First-principles data

compound & symmetry & method & direct absorption onset at α = 1 μm⁻¹ [eV] & theoretical optical absorption onset relative to E$_{g}$ [eV] & direct absorption onset at α = 10 μm⁻¹ [eV] & α$_{dir}$(589 nm) [per μm] & ideal solar cell efficiency for a 0.5 μm thick absorber with direct absorption only [%] \\
\hline
LaB$_{2}$O$_{4}$Cl & P$\bar{1}$ & r2SCAN shifted to the HSE06 gap & 6.69 & 0.03 & 7.11 & 0.00 & 0.0 \\